Calculated properties

N2 adsorbed on bare Mo(110), coverage 0.89 per nm², intact
functional: vdW-DF2
shortest N-Mo bond length between adsorbate and surface: 2.12 Å